compound; space group; functional; result
PtAuBi4; P21/c; r²SCAN+rVV10; "Bi 6p electron count per atom (filled states) 3.2; mean energy of the filled bismuth 6p states measured from the Fermi level -3.07 eV"
SnHfFe2; Fm-3m; r2SCAN; "Fe 3d electron count per atom (filled states) 6.9; mean energy of the filled iron 3d states measured from the Fermi level -1.88 eV; Hf 5d electron count per atom (filled states) 3.4; mean energy of the filled hafnium 5d states measured from the Fermi level -2.25 eV; Sn 5s electron count per atom (filled states) 1.3; mean energy of the filled tin 5s states measured from the Fermi level -8.64 eV"
Y15LuO24; C2; r2SCAN; "O 2p electron count per atom (filled states) 4.9; occupied O 2p band center relative to the valence band maximum -1.44 eV"
Co2YSb2; I4/mmm; r2SCAN; "Sb 5p electron count per atom (filled states) 3.6; mean energy of the filled antimony 5p states measured from the Fermi level -4.33 eV"
ordered CaPdGa0.5Al0.5; Ibam; r2SCAN; "Pd 4d electron count per atom (filled states) 9.5; mean energy of the filled palladium 4d states measured from the Fermi level -3.50 eV; Ga 4s electron count per atom (filled states) 1.3; mean energy of the filled gallium 4s states measured from the Fermi level -6.34 eV; Ga 4p electron count per atom (filled states) 2.4; mean energy of the filled gallium 4p states measured from the Fermi level -3.02 eV"
FePaAsN; P4/nmm; r2SCAN; "Pa 6d electron count per atom (filled states) 2.2; mean energy of the filled protactinium 6d states measured from the Fermi level -4.50 eV; Pa 5f electron count per atom (filled states) 1.6; mean energy of the filled protactinium 5f states measured from the Fermi level -2.57 eV; Fe 3d electron count per atom (filled states) 6.7; mean energy of the filled iron 3d states measured from the Fermi level -2.94 eV"
Ba3LaS4; Cmmm; r²SCAN+rVV10; "Ba 5p electron count per atom (filled states) 6.0; mean energy of the filled barium 5p states measured from the Fermi level -14.16 eV; La 5d electron count per atom (filled states) 2.0; La 4f electron count per atom (filled states) 0.2; mean energy of the filled lanthanum 4f states measured from the Fermi level -3.35 eV; S 3p electron count per atom (filled states) 5.2"
C23H30O9; P1; r²SCAN+rVV10; "C 2p electron count per atom (filled states) 2.7; occupied C 2p band center relative to the valence band maximum -4.76 eV; H 1s electron count per atom (filled states) 0.7; occupied H 1s band center relative to the valence band maximum -4.78 eV; O 2p electron count per atom (filled states) 4.5; occupied O 2p band center relative to the valence band maximum -3.72 eV"
CoMgGe; Pnma; r2SCAN; "Co 3d electron count per atom (filled states) 8.1; mean energy of the filled cobalt 3d states measured from the Fermi level -1.69 eV; Ge 4s electron count per atom (filled states) 1.6; mean energy of the filled germanium 4s states measured from the Fermi level -9.17 eV; Ge 4p electron count per atom (filled states) 3.6; mean energy of the filled germanium 4p states measured from the Fermi level -3.46 eV"
Nb2Ti3Ge3; P6_3/mcm; r2SCAN; "Ti 3d electron count per atom (filled states) 2.9; mean energy of the filled titanium 3d states measured from the Fermi level -1.72 eV; Nb 4d electron count per atom (filled states) 4.4; mean energy of the filled niobium 4d states measured from the Fermi level -2.57 eV; Ge 4s electron count per atom (filled states) 1.3; mean energy of the filled germanium 4s states measured from the Fermi level -9.44 eV"
C3H8N10O; P-1; r²SCAN+rVV10; "C 2p electron count per atom (filled states) 2.1; occupied C 2p band center relative to the valence band maximum -6.51 eV; H 1s electron count per atom (filled states) 0.5; occupied H 1s band center relative to the valence band maximum -7.71 eV; O 2p electron count per atom (filled states) 4.8; occupied O 2p band center relative to the valence band maximum -3.18 eV"
Cu2RhSc6; Immm; r2SCAN; "Sc 3d electron count per atom (filled states) 1.9; mean energy of the filled scandium 3d states measured from the Fermi level -1.39 eV; Rh 4d electron count per atom (filled states) 8.4; mean energy of the filled rhodium 4d states measured from the Fermi level -2.73 eV; Cu 3d electron count per atom (filled states) 9.7; mean energy of the filled copper 3d states measured from the Fermi level -3.57 eV"
Pd4MgLa2Sb3; P-4m2; r2SCAN; "Sb 5s electron count per atom (filled states) 1.5; mean energy of the filled antimony 5s states measured from the Fermi level -10.09 eV; Sb 5p electron count per atom (filled states) 3.6; mean energy of the filled antimony 5p states measured from the Fermi level -3.43 eV"
MgCo2Si; P4/mmm; r2SCAN; "Co 3d electron count per atom (filled states) 8.1; mean energy of the filled cobalt 3d states measured from the Fermi level -2.06 eV; Si 3p electron count per atom (filled states) 3.1; mean energy of the filled silicon 3p states measured from the Fermi level -5.14 eV"
V16SiC4; C2/m; r2SCAN; "V 3d electron count per atom (filled states) 3.9; mean energy of the filled vanadium 3d states measured from the Fermi level -1.86 eV; Si 3p electron count per atom (filled states) 3.1; mean energy of the filled silicon 3p states measured from the Fermi level -3.85 eV; C 2p electron count per atom (filled states) 3.5; mean energy of the filled carbon 2p states measured from the Fermi level -4.43 eV"
ZnLiKH4; P6_3; r2SCAN; "K 3p electron count per atom (filled states) 6.0; occupied K 3p band center relative to the valence band maximum -12.36 eV; Zn 3d electron count per atom (filled states) 10; occupied Zn 3d band center relative to the valence band maximum -4.89 eV; H 1s electron count per atom (filled states) 1.6; occupied H 1s band center relative to the valence band maximum -1.50 eV"